First-principles data

TiSiC2 (P3m1), ε = -3% along [0001], all other strain components zero
functional: GLLB-SC
computed direct band gap: 2.092 eV